HgGaSbTe (Pmn2$_{1}$) | r2SCAN+rVV10 | elastic shear modulus 21 GPa | modulus of elasticity in tension 54 GPa
intermetallic Ca$_{8}$Y (I4/mmm) | r2SCAN+rVV10 | elastic shear modulus 9 GPa | modulus of elasticity in tension 24 GPa
zirconium carbide Zr$_{3}$C$_{2}$ (R$\bar{3}$m) | DFT (r2SCAN) | elastic shear modulus 68 GPa | modulus of elasticity in tension 177 GPa
intermetallic Mn$_{2}$Fe$_{3}$Al$_{4}$ (I4/mmm) | DFT (r2SCAN) | elastic shear modulus 74 GPa | modulus of elasticity in tension 185 GPa
sodium manganese oxide Na$_{2}$MnO$_{2}$ (C2/c) | DFT (r2SCAN) | elastic shear modulus 31 GPa | modulus of elasticity in tension 81 GPa
caesium tetrafluoroborate (Pnma) | DFT (r2SCAN) | elastic shear modulus 6 GPa | modulus of elasticity in tension 17 GPa
Mg8Au6Al (R-3) | DFT (r2SCAN) | elastic shear modulus 35 GPa | modulus of elasticity in tension 92 GPa
Y3GaS2 (Cmcm) | r2SCAN+rVV10 | elastic shear modulus 51 GPa | modulus of elasticity in tension 129 GPa
rubidium zinc antimonide RbZn$_{2}$Sb$_{2}$ (I4/mmm) | DFT (r2SCAN) | elastic shear modulus 14 GPa | modulus of elasticity in tension 37 GPa
Ca$_{5}$Al$_{2}$Si$_{3}$O$_{14}$ (C2/c) | DFT (r2SCAN) | elastic shear modulus 102 GPa | modulus of elasticity in tension 256 GPa
La$_{3}$B$_{2}$N$_{4}$ (Immm) | DFT (r2SCAN) | elastic shear modulus 79 GPa | modulus of elasticity in tension 200 GPa
copper diselenide (Pnnm) | DFT (r2SCAN) | elastic shear modulus 28 GPa | modulus of elasticity in tension 74 GPa
Sc$_{4}$PS$_{2}$ (Cmcm) | r2SCAN+rVV10 | elastic shear modulus 51 GPa | modulus of elasticity in tension 132 GPa
Bi$_{2}$P$_{4}$O$_{13}$ (C2/c) | r2SCAN+rVV10 | elastic shear modulus 39 GPa | modulus of elasticity in tension 95 GPa
intermetallic Cu$_{7}$Ag (Fm$\bar{3}$m) | DFT (r2SCAN) | elastic shear modulus 45 GPa | modulus of elasticity in tension 122 GPa
Y6Bi5Te (C2/m) | r2SCAN+rVV10 | elastic shear modulus 38 GPa | modulus of elasticity in tension 95 GPa
intermetallic Pr$_{2}$Pt$_{3}$Ga$_{5}$ (Ibam) | DFT (r2SCAN) | elastic shear modulus 42 GPa | modulus of elasticity in tension 113 GPa
C14 Ta$_{2}$Ni$_{3}$Si | DFT (r2SCAN) | elastic shear modulus 131 GPa | modulus of elasticity in tension 333 GPa
NiAs-type IrSb | DFT (r2SCAN) | elastic shear modulus 67 GPa | modulus of elasticity in tension 178 GPa
intermetallic ScNi$_{4}$Zn (F$\bar{4}$3m) | DFT (r2SCAN) | elastic shear modulus 75 GPa | modulus of elasticity in tension 197 GPa
DyNiGa2 (Cmcm) | DFT (r2SCAN) | elastic shear modulus 55 GPa | modulus of elasticity in tension 141 GPa
Sc$_{3}$GeS$_{2}$ (Immm) | r2SCAN+rVV10 | elastic shear modulus 67 GPa | modulus of elasticity in tension 164 GPa
Sr2Zn3 (Immm) | DFT (r2SCAN) | elastic shear modulus 12 GPa | modulus of elasticity in tension 31 GPa
D022 hafnium trialuminide (I4/mmm) | DFT (r2SCAN) | elastic shear modulus 94 GPa | modulus of elasticity in tension 221 GPa